Computed values

formula, space group, case, theory, remark, isotropic ²⁹Si hyperfine coupling a [MHz], axial ²⁹Si hyperfine coupling b (A∥ = a + 2b) [MHz]
4H-SiC, "P63mc, No. 186", "Cl dopant on a C site adjacent to a H interstitial defect, 4H polytype, charge +1, spin 1/2, on the quasi-cubic site of C, about C1 symmetry, nucleus: Si with 4 C at 1.88 to 1.89 Å, 4.88 Å from the atom with the most spin", r²SCAN on HSE06 geometries, the isotropic part lacks core polarization, -35.0, -1.26
diamond cubic Si, Fd-3m, "Ge on Si's site next to interstitial Cr, charge +1, spin 5/2, about C2v symmetry, nucleus: Si with 4 Si at 2.35 to 2.42 Å and 1 Cr at 2.74 Å, 2.74 Å from the atom with the most spin", PBEsol on HSE06 geometries, the isotropic part lacks core polarization, 1.71, -1.67
beta-Si3N4, -, "Sb dopant on a N site, charge -1, spin 1/2, on the N site with 3 Si at a mean 1.74 Å, about Cs symmetry, nucleus: Si with 3 N at 1.76 to 1.83 Å and 1 Sb at 2.36 Å, with the most spin", HSE06, this charge is never the stable one; the isotropic part lacks core polarization, -473, -31.4